Calculated properties

| Crystal | Symmetry | Functional | Result |
|---|---|---|---|
| triclinic C10H11NO4 | P-1 | r2SCAN+rVV10 | nearest neighbours (C–H) 1.08 Å; nearest neighbours (C–O) 1.22 Å; nearest neighbours (O–N) 1.23 Å; nearest neighbours (C–C) 1.38 Å |
| cubic Ra2SrRuO6 | Fm-3m | DFT (r2SCAN) | nearest neighbours (Ru–O) 1.92 Å; nearest neighbours (Sr–O) 2.40 Å; nearest neighbours (Ra–O) 3.06 Å |
| Ca3FeCl8 | C222 | r2SCAN+U+rVV10 | nearest neighbours (Fe–Cl) 2.46 Å; nearest neighbours (Ca–Cl) 2.71 Å |
| tetragonal CuIn5S8 | P-42m | DFT (r2SCAN) | nearest neighbours (Cu–S) 2.31 Å; nearest neighbours (In–S) 2.44 Å |
| rhombohedral RbTl2In3F12 | R-3m | DFT (r2SCAN) | nearest neighbours (In–F) 2.03 Å; nearest neighbours (Tl–F) 2.53 Å; nearest neighbours (Rb–F) 2.93 Å |
| Sc2H4S | R-3m | DFT (r2SCAN) | nearest neighbours (Sc–H) 1.99 Å; nearest neighbours (Sc–S) 2.67 Å |
| monoclinic Y2Ni2Cu3 | C2/m | DFT (r2SCAN) | nearest neighbours (Ni–Cu) 2.47 Å; nearest neighbours (Cu–Cu) 2.51 Å; nearest neighbours (Y–Ni) 2.78 Å |
| cubic WFe22B6 | F-43m | DFT (r2SCAN) | nearest neighbours (Fe–B) 2.10 Å; nearest neighbours (Fe–Fe) 2.35 Å; nearest neighbours (W–Fe) 2.43 Å |
| monoclinic SrNiZn11 | C2/m | DFT (r2SCAN) | nearest neighbours (Ni–Zn) 2.50 Å; nearest neighbours (Zn–Zn) 2.50 Å; nearest neighbours (Sr–Zn) 3.18 Å |
| Ba4Th3PuN8 | R-3m | DFT (r2SCAN) | nearest neighbours (Pu–N) 2.45 Å; nearest neighbours (Th–N) 2.49 Å; nearest neighbours (Ba–N) 2.91 Å |
| triclinic C12H22CoN4O6 | P-1 | r2SCAN+rVV10 | nearest neighbours (H–O) 0.98 Å; nearest neighbours (H–C) 1.08 Å; nearest neighbours (C–O) 1.25 Å; nearest neighbours (N–C) 1.33 Å; nearest neighbours (N–Co) 2.10 Å |
| triclinic Cs2CuI8 | P-1 | r2SCAN+rVV10 | nearest neighbours (Cu–I) 2.58 Å; nearest neighbours (I–I) 2.92 Å; nearest neighbours (Cs–I) 3.82 Å |
| C24H12Br2F8N6O2 | P-1 | r2SCAN+rVV10 | nearest neighbours (C–Br) 1.87 Å |
| rhombohedral LiAgMn2Br6 | R3 | r2SCAN+U+rVV10 | nearest neighbours (Mn–Br) 2.66 Å; nearest neighbours (Li–Br) 2.67 Å; nearest neighbours (Ag–Br) 2.73 Å |
| trigonal K3PbMn2F9 | P-3m1 | r2SCAN+U | nearest neighbours (Mn–F) 2.07 Å; nearest neighbours (Pb–F) 2.40 Å; nearest neighbours (K–F) 2.78 Å |
| Y5Rh2Au2 | Cmce | DFT (r2SCAN) | nearest neighbours (Rh–Rh) 2.74 Å; nearest neighbours (Y–Rh) 2.91 Å; nearest neighbours (Y–Au) 2.98 Å |
| orthorhombic Sc3HfGeSi7 | Pmm2 | DFT (r2SCAN) | nearest neighbours (Si–Si) 2.39 Å; nearest neighbours (Ge–Si) 2.42 Å; nearest neighbours (Sc–Si) 2.71 Å; nearest neighbours (Hf–Si) 2.72 Å; nearest neighbours (Sc–Ge) 2.75 Å |
| monoclinic LiMo2O3(PO4)2 | P21/m | r2SCAN+U | nearest neighbours (P–O) 1.50 Å; nearest neighbours (Mo–O) 1.66 Å; nearest neighbours (Li–O) 1.90 Å |
| monoclinic ordered Ba0.5Sr1.5Ni | C2/m | r2SCAN+rVV10 | nearest neighbours (Ni–Ni) 2.28 Å; nearest neighbours (Sr–Ni) 2.94 Å; nearest neighbours (Ba–Ni) 3.00 Å |
| tetragonal Zr10RhSb5 | I422 | DFT (r2SCAN) | nearest neighbours (Rh–Sb) 2.79 Å; nearest neighbours (Zr–Zr) 2.79 Å; nearest neighbours (Zr–Rh) 2.91 Å; nearest neighbours (Zr–Sb) 2.93 Å |
| rhombohedral PtBi2Se | R-3m | r2SCAN+rVV10 | nearest neighbours (Pt–Bi) 2.81 Å; nearest neighbours (Bi–Se) 3.06 Å |
| rhombohedral Sc8P3Se4S | R-3m | DFT (r2SCAN) | nearest neighbours (Sc–P) 2.59 Å; nearest neighbours (Sc–S) 2.63 Å; nearest neighbours (Sc–Se) 2.76 Å |
| monoclinic ScNbO4 | C2/c | DFT (r2SCAN) | nearest neighbours (Nb–O) 1.86 Å; nearest neighbours (Sc–O) 2.14 Å |
| trigonal Cs3SrMn2F9 | P-3m1 | r2SCAN+U | nearest neighbours (Mn–F) 2.12 Å; nearest neighbours (Sr–F) 2.39 Å; nearest neighbours (Cs–F) 3.12 Å |
| Tl4GaI5 | I4 | r2SCAN+rVV10 | nearest neighbours (Ga–I) 3.28 Å; nearest neighbours (Tl–I) 3.44 Å |
| orthorhombic Mn3RhP2 | Pmc21 | DFT (r2SCAN) | nearest neighbours (Mn–P) 2.28 Å; nearest neighbours (Rh–P) 2.31 Å |
| monoclinic Cs2AgCo3F12 | C2/m | r2SCAN+U | nearest neighbours (Co–F) 1.83 Å; nearest neighbours (Ag–F) 2.32 Å; nearest neighbours (Cs–F) 3.04 Å |
| rhombohedral Li7RhO6 | R3 | DFT (r2SCAN) | nearest neighbours (Li–O) 1.86 Å; nearest neighbours (Rh–O) 1.96 Å |
| tetragonal Na4Pb | I4/m | DFT (r2SCAN) | nearest neighbours (Na–Na) 3.23 Å; nearest neighbours (Na–Pb) 3.31 Å |
| triclinic Ce6CoBr10 | P-1 | r2SCAN+rVV10 | nearest neighbours (Ce–Co) 2.49 Å; nearest neighbours (Ce–Br) 2.93 Å |
| orthorhombic Y3MgN | Pmmm | DFT (r2SCAN) | nearest neighbours (Y–N) 2.41 Å; nearest neighbours (Y–Mg) 3.50 Å |
| hexagonal Y5Sn3C | P63/mcm | DFT (r2SCAN) | nearest neighbours (Y–C) 2.51 Å; nearest neighbours (Y–Sn) 3.17 Å |